I41/amd Mg2NF(001) on P213 ZrOS(100) / r²SCAN+rVV10 / interfacial work of separation 2.00 J/m2 / shortest interfacial contact distance 1.96 Å / interface dipole -1.50 eV